First-principles data

r²SCAN with half a core hole predicts that an O atom (neighbours Zn at 2.00 Å (which has 4 O), In at 2.04 Å (5 O), Ga at 2.04 Å (5 O), In at 2.33 Å (5 O); 2.92 Å from the defect) at an O vacancy (charge 0; the missing O was bonded to 2 In and 2 Zn; nearest metals Zn at 1.7 Å, In at 1.9 Å, In at 2.1 Å, Zn at 2.6 Å and Zn at 3.2 Å) in amorphous InGaZnO4 cooled from the melt at 270 K/ps (1 eV broadening, energy scale calibrated to ZnO's measured peak) (remark: such values missed their lab check; a learned potential made the glass) has an onset of the O K-edge absorption (where the cross-section reaches 0.25 Mb) of 530.65 eV, a centroid of the O K-edge absorption (over 528 to 548 eV) of 538.94 eV, a peak energy of the O K-edge absorption (1st of 4 peaks) of 531.9 eV, a peak energy of the O K-edge absorption (2nd of 4 peaks) of 535.1 eV, a peak energy of the O K-edge absorption (3rd of 4 peaks) of 540.7 eV and a peak energy of the O K-edge absorption (4th of 4 peaks) of 545.7 eV.

r²SCAN with a full core hole predicts that an O atom (of a hydroxyl; neighbours In at 2.15 Å (which has 6 O), In at 2.16 Å (5 O), In at 2.64 Å (6 O); H at 0.970 Å; 0.97 Å from the defect) at interstitial H (charge +1; as a hydroxyl; nearest metals In at 2.5 Å, In at 2.6 Å, In at 2.9 Å, In at 3.2 Å and Zn at 3.2 Å) in amorphous oxide of In and Zn in the atomic ratio 1:1 (1 eV broadening, energy scale calibrated to ZnO's measured peak) (remark: such values missed their lab check; a learned potential made the glass; includes a lasting rearrangement of the glass) has an onset of the O K-edge absorption (where the cross-section reaches 0.25 Mb) of 533.47 eV, a centroid of the O K-edge absorption (over 528 to 548 eV) of 539.07 eV, a peak energy of the O K-edge absorption (1st of 2 peaks) of 535.6 eV and a peak energy of the O K-edge absorption (2nd of 2 peaks) of 541.6 eV.